{"compound": "the reaction NbBr5* → NbBr4* + Br* on Si-terminated NbSi2(10-12) precovered with 16.9 Nb per nm²", "system": "1.53 nm² cell", "method": "harmonic transition-state theory on optB88-vdW//rev-vdW-DF2", "remark": "the same calculation in rev-vdW-DF2 missed its lab check on clean surfaces' barriers; the surface itself rearranges; counts from the reactant's rearranged layer; the layer is metastable; only an estimate, as no saddle converged; may be too fast, as any rise to the separated fragments isn't counted", "log10 of the reaction probability per collision from the gas (300 °C)": 0.0}
{"compound": "free-standing (110)-cut membrane of rutile-structured GeO2 (P42/mnm) comprising 4 cationic layers", "system": "(2×1) cell, peroxide-type oxygen coverage of 1 added O per 36 Å² on each side", "method": "one-shot HSE06 on r2SCAN+rVV10 orbitals and geometries", "remark": "not checked against measurements; the k-mesh can miss a band edge", "electron affinity (from the bulk band edge, mean of both faces) [eV]": 5.88}
{"compound": "AlN (aluminium nitride)", "system": "vacancy-C pair (V_{Al}–C_{N}), spin-polarized, total moment 1 μB at charge state +3 and 0 μB at charge state +2", "method": "HISS", "remark": "it has rearranged away from the named sites; the same atoms are lower as another defect; an unsure charge correction; this method missed its lab check", "transition level above valence band (+3/+2) [eV]": 1.46, "transition level below conduction band (+3/+2) [eV]": 5.16}
{"compound": "GaP (gallium(III) phosphide)", "system": "Cd-for-Ga substitution (Cd_{Ga}), at the chemical-potential limit giving the lowest formation energy, Δμ(Cd) = -0.07 eV, Δμ(Ga) = -0.78 eV (elemental references)", "method": "r2SCAN with HSE06 band edges", "remark": "not checked against measurements", "formation energy with Fermi level at valence band top (charge 0) [eV]": 1.28, "formation energy with Fermi level at valence band top (charge -1) [eV]": 1.46, "formation energy with Fermi level in mid gap [eV]": 0.33}
{"compound": "alpha-quartz silicon dioxide", "system": "Re-for-Si substitution (Re_{Si}), charge +2, spin 1/2, about C2 symmetry, nucleus: Si with 4 O at 1.58 to 1.73 Å, 3.28 Å from the atom with the most spin, mean of 2 alike", "method": "DD-PBE0 on HSE06 geometries", "remark": "the isotropic part lacks core polarization", "isotropic ²⁹Si hyperfine coupling a [MHz]": -3.99, "axial ²⁹Si hyperfine coupling b (A∥ = a + 2b) [MHz]": -0.96}
{"compound": "β-Si3N4", "space_group": "P63/m", "system": "Ag on Si's site, charge -1, spin 1, about Cs symmetry, nucleus: N with 2 Si at 1.69 Å and 1 Ag at 2.03 Å, 2.03 Å from the atom with the most spin", "method": "r2SCAN on HSE06 geometries", "quadrupole coupling eQVzz/h of ¹⁴N [MHz]": -2.35, "net spin on the atom (in its Voronoi cell) [electrons]": 0.351}
{"compound": "perovskite BaTiO3 with 1 La and 1 K for Ba per 8 formula units", "system": "stress-free monoclinic Cm phase, most stable ordering found, pseudocubic frame with a ≤ b ≤ c", "method": "DFT (LDA)", "remark": "not checked against measurements; includes local shifts around the defects", "mean polar displacement of Ti along a [Å]": 0.058, "mean polar displacement of Ti along b [Å]": 0.058, "mean polar displacement of Ti along c [Å]": 0.069}
{"compound": "the reaction SiI2CH3* → SiICH3* + I* on Si/Ti-terminated C54-TiSi2(131) (axes a < b < c)", "method": "r2SCAN+rVV10//rev-vdW-DF2", "remark": "the same calculation in rev-vdW-DF2 missed its lab check", "activation barrier from the adsorbed reactant [eV]": 0.04}
{"compound": "hydroxylated α-Al2O3(0001), with 15.3 bridging OH per nm²", "system": "reaction O-H* + Ge2H6 → O-GeH3* + GeH4 (first ligand exchange; GeH3 = germyl), periodic cell with a 1.37 nm² cross section", "method": "transition-state theory on HSE06-D3(BJ)//r2SCAN+rVV10", "remark": "r2SCAN+rVV10 missed its lab check on barriers", "log10 of the rate constant of crossing the barrier in s⁻¹ (from the adsorbed state, 300 °C)": -3.0, "log10 of the rate constant of crossing the barrier in s⁻¹ (from the adsorbed state, 400 °C)": -0.7}
{"compound": "aqueous conversion of [Ce(H2PO4)2(H2O)7]²⁺ (tricapped trigonal prismatic, singlet, ligand bound by 2 phosphoryl O, protonated at phosphoryl O ×4) to [Ce(H2PO4)(H3PO4)(OH)(H2O)5]²⁺ (dodecahedral, singlet, ligand bound by 2 phosphoryl O, protonated at phosphoryl O ×5)", "system": "balanced by liquid water; ligand, in any protonation state: phosphate", "method": "PBE0-D3(BJ)/SMD//B3LYP-D4 with no outer waters", "remark": "not checked against measurements", "standard Gibbs energy change at 25 °C [kJ/mol]": -12.6}
{"compound": "Ti-site Nb in amorphous Ti38B25N37", "system": "site average", "method": "PBEsol on r2SCAN geometries", "remark": "not checked against measurements; a learned potential made the glass", "substitution energy (against bulk Nb and bulk Ti) [eV]": 1.07}
{"compound": "a shorted capacitor of polar (Pca21) Hf0.5Zr0.5O2 (001) between Ta-ended TaN(111) electrodes", "system": "8 cation planes thick, ordered alloy, rock-salt TaN strained to fit the film, abrupt single-domain model, polarization counted from cubic fluorite, with 1/2 N added for each outermost cation at its top interface, polarized away from the top interface", "method": "r2SCAN+rVV10", "remark": "the same calculation in HSE06 missed its lab check; an electrode reconstructed", "electron barrier (interface that the polarization points away from) [eV]": 1.05, "electron barrier (interface that the polarization points toward) [eV]": 1.84, "hole barrier (interface that the polarization points away from) [eV]": 3.58, "hole barrier (interface that the polarization points toward) [eV]": 2.79}
{"compound": "Ga2O3 in the amorphous phase", "system": "Ga atom (bonded to 6 O at 1.91 to 2.10 Å), pristine structure from quench run 5", "method": "DFT-r2SCAN", "remark": "such values missed their lab check; a learned potential made the glass", "quadrupole coupling C_Q of ⁷¹Ga [MHz]": 8.5, "field-gradient asymmetry η": 0.73}
{"compound": "diamond cubic Si", "space_group": "Fd-3m", "system": "Bi on Si's site next to Se on Si's site, net spin 0 μB at charge +1 and 1 μB at charge 0", "method": "DD-r2SCAN", "remark": "it has rearranged away from the named sites; such values missed their lab check", "relaxation energy (charge +1, from the geometry of charge 0) [eV]": 0.05, "Huang Rhys factor (charge +1, from the geometry of charge 0)": 2.3, "effective phonon energy (charge +1, along the +1/0 configuration coordinate) [meV]": 23, "relaxation energy (charge 0, from the geometry of charge +1) [eV]": 0.05, "Huang Rhys factor (charge 0, from the geometry of charge +1)": 2.2, "effective phonon energy (charge 0, along the +1/0 configuration coordinate) [meV]": 22}
{"compound": "monoclinic ZrO2", "space_group": "P21/c", "system": "Cr on Zr's site, charge +1, spin 1/2, about C1 symmetry, nucleus: Zr with 7 O at 2.03 to 2.30 Å, 3.13 Å from the atom with the most spin", "method": "DD-PBE0 on HSE06 geometries", "remark": "hardly checked against measurements for such a metal; the isotropic part is numerically unsure by about 3 MHz; the isotropic part lacks core polarization", "isotropic ⁹¹Zr hyperfine coupling a [MHz]": -21.6}
{"compound": "splitting of surface-bound IrCl(CO)3 into surface-bound Ir(CO)3 and Cl on the Al/Ir-terminated (110) face of IrAl already carrying 3.9 C2H5 adsorbates per square nanometer", "system": "simulation cell of 1.02 nm² in the surface plane", "method": "harmonic transition-state theory on optB88-vdW//rev-vdW-DF2", "remark": "the same calculation in rev-vdW-DF2 missed its lab check on clean surfaces' barriers; the saddle has no imaginary mode on a rigid slab; may be too fast, as any rise to the separated fragments isn't counted", "log10 of the forward rate constant in s⁻¹ (200 °C)": 9.5, "log10 of the forward rate constant in s⁻¹ (300 °C)": 10.0, "log10 of the forward rate constant in s⁻¹ (400 °C)": 10.4}
{"compound": "the aqueous oxidation of the Si-H bond of SiF3-H by H2O2 with HF", "system": "3 further explicit waters, etchant at 1 mol/L, its parts already together, multistep oxidation", "method": "LC-ωPBE-D3(BJ)/SMD//B3LYP-D4", "remark": "this method missed its lab check; the change with temperature is unreliable", "log10 of the Eyring rate per bond in s⁻¹ (80 °C, 1 mol/L of preassociated etchant)": -2.8}
{"compound": "initially unpassivated In0.5Ga0.5As(110) with chlorine adsorbed to an areal density of 16.5 atoms/nm²", "system": "removal of one surface atom as GaCl3(g), lateral cell area of 1.46 nm²", "method": "HSE06//r2SCAN+rVV10", "remark": "not checked against measurements; a rebuilt layer, which a real surface needn't reach; an upper bound; the alloy is an ordered stand-in", "removal energy (at the easiest site found, with any ligands taken from the surface) [eV]": 0.16}
{"compound": "the fourth intermediate in the aqueous cleavage of the Si-O bond of SiF3-OSi(OH)3 (a cluster model of SiO2) by F⁻", "system": "4 further explicit waters, etchant at 1 mol/L, associative path; at this point: adduct", "method": "ωB97M-V/SMD//B3LYP-D4", "Si-O Wiberg bond order (bond to the leaving group)": 0.36, "intrinsic atomic orbital charge on the central Si [e]": 1.98, "intrinsic atomic orbital charge on the leaving O [e]": -0.85}
{"compound": "a-In–Ga–Zn–O with cation ratio In:Ga:Zn = 2:1:3", "system": "O atom (neighbours Ga at 1.84 Å (which has 4 O), Zn at 2.01 Å (3 O), Zn at 2.07 Å (4 O), In at 2.23 Å (6 O); 2.29 Å from the defect) at an O vacancy (charge +2; the missing O was bonded to 1 Ga and 2 Zn; nearest metals Zn at 2.0 Å, Ga at 2.4 Å, Zn at 2.7 Å, Zn at 2.8 Å and Ga at 3.3 Å)", "method": "LAK ΔSCF on r2SCAN geometries", "remark": "not checked against measurements; a learned potential made the glass; includes a lasting rearrangement of the glass; without the cell's charged background, about 0.2 eV higher per unit of positive charge", "core-level O 1s binding-energy shift (relative to its element's mean in the defect-free film) [eV]": 0.47}
{"compound": "the gas-phase ligand exchange TaH3Br2 + SiH4 → TaH4Br + SiH3Br", "method": "transition-state theory with Eckart tunneling on ωB97M-V//ωB97X-D3(BJ)", "remark": "not checked against measurements", "log10 of the reaction probability per collision (100 °C, high-pressure limit)": -15.6, "log10 of the reaction probability per collision (200 °C, high-pressure limit)": -13.2, "log10 of the reaction probability per collision (300 °C, high-pressure limit)": -11.8, "log10 of the reaction probability per collision (400 °C, high-pressure limit)": -10.8}
{"compound": "the reaction NH* → H* + N* on Al/Cu-terminated θ-CuAl2(101)", "method": "optB88-vdW//rev-vdW-DF2", "remark": "the same calculation in rev-vdW-DF2 missed its lab check", "activation barrier from the adsorbed reactant [eV]": 1.30}
{"compound": "the gas-phase protolysis TaClI4 + HCl → TaCl2I3 + HI", "method": "ωB97X-D3(BJ)", "reaction entropy at 298 K and 1 bar [J/(mol K)]": -0.2, "zero-point contribution to the reaction enthalpy [kJ/mol]": -1.9}
{"compound": "gaseous MoCl5(thf)⁻", "system": "triplet, anion of: pentachloro(tetrahydrofuran)molybdenum", "method": "ωB97M-V//ωB97X-D3(BJ)", "remark": "the singlet is spin-contaminated, so the true gap is probably about twice this", "electronic energy of the singlet relative to the triplet [eV]": 0.35}
{"compound": "Y3Al5O12 garnet", "system": "Ir-for-Y substitution (Ir_{Y})", "method": "r2SCAN with HSE06 band edges", "remark": "spin-orbit coupling matters here, and is left out; less sure for a partly filled d or f shell; an unsure finite-size correction; the carriers may be the host's own; a charge may not be stable; the host's gap may be too narrow", "transition level above valence band (+3/+2) [eV]": 0.40, "transition level below conduction band (+3/+2) [eV]": 5.85}
{"compound": "gas-phase ligand-exchange reaction RuHF4 + BH3 → RuH2F3 + BH2F", "method": "ωB97X-D3(BJ) (ωB97X-V for some structures)", "transition-state entropy at 298 K and 1 bar (relative to the separated reactants, quartet path, step 2 of 2) [J/(mol K)]": -126.0, "zero-point contribution to the transition-state enthalpy (relative to the separated reactants, quartet path, step 2 of 2) [kJ/mol]": 4.3}
{"compound": "NbAl3 (niobium trialuminide)", "space_group": "I4/mmm", "system": "D0₂₂ structure, uniaxial strain (not stress) normal to (100), lateral lattice constrained", "method": "DFT-r2SCAN", "true tensile stress (at 1.2% tensile strain) [GPa]": 3.13, "true tensile stress (at 3% tensile strain) [GPa]": 7.49, "true tensile stress (at 6% tensile strain) [GPa]": 13.9, "true tensile stress (at 9% tensile strain) [GPa]": 19.4, "true tensile stress (at 12% tensile strain) [GPa]": 23.9, "true tensile stress (at 15% tensile strain) [GPa]": 27.4}
{"compound": "gaseous RuCl2I2", "method": "ωB97X-D3(BJ)", "remark": "a ground state's spin is unsure", "dipole moment [D]": 0.95}
{"compound": "amorphous ternary oxide containing indium and gallium in a mole ratio of 2 to 1", "system": "O atom (bonded to 2 In and 1 Ga; to 3 In and 1 Ga without the defect; 2.47 Å from the defect) at interstitial H (charge -1; as a hydroxyl; nearest metals Ga at 2.3 Å, In at 2.4 Å, In at 2.5 Å, In at 2.7 Å and In at 2.8 Å)", "method": "DFT-r2SCAN", "remark": "not checked against measurements; a learned potential made the glass; it may ionize in a larger cell; metals trap two of the electrons, and in HSE06 such forms are almost never as stable as charge +1; without the cell's charged background, about 0.2 eV higher per unit of positive charge; with the core hole its sign may differ", "initial-state O 1s binding-energy shift (relative to its element's mean in the defect-free film) [eV]": 0.10, "initial-state O 1s binding-energy shift (relative to the same atom without the defect) [eV]": 0.07}
{"compound": "gas-phase reaction IrF5I + HI → IrF4I2 + HF", "method": "ωB97X-D3(BJ)", "transition-state entropy at 298 K and 1 bar (relative to the separated reactants, quartet path, step 1 of 2) [J/(mol K)]": -130.6, "zero-point contribution to the transition-state enthalpy (relative to the separated reactants, quartet path, step 1 of 2) [kJ/mol]": 2.3}
{"compound": "clean Si(001)-2×1, with its top layer of As", "system": "neutral Ga atom on Si's site, 2.36 nm² cell", "method": "r2SCAN+rVV10", "mean length of the Ga atom's bonds to the host (in the second atomic layer) [Å]": 2.45, "mean length of the Ga atom's bonds to the host (in the third atomic layer (between the dimer rows)) [Å]": 2.42, "mean length of the Ga atom's bonds to the host (in the fourth atomic layer (between the dimer rows)) [Å]": 2.41, "mean length of the Ga atom's bonds to the host (in the fourth atomic layer (under a dimer row)) [Å]": 2.36, "mean length of the Ga atom's bonds to the host (in the sixth atomic layer) [Å]": 2.39, "mean length of the Ga atom's bonds to the host (in the ninth atomic layer) [Å]": 2.38}
{"compound": "a-In–Ga–Zn–O with cation ratio In:Ga:Zn = 3:2:1", "system": "O atom (bonded to 2 In, 1 Ga and 1 Zn; 3.57 Å from the defect) at an O vacancy holding one H (charge +1; as H on metal; the missing O was bonded to 1 In, 2 Ga and 1 Zn; nearest metals Ga at 1.9 Å, In at 2.4 Å, Zn at 2.5 Å, Ga at 2.6 Å and Ga at 3.5 Å)", "method": "LAK on r2SCAN geometries", "remark": "such values missed their lab check; a learned potential made the glass; the sign means little, as η is near 1", "quadrupole coupling C_Q of ¹⁷O [MHz]": -2.21}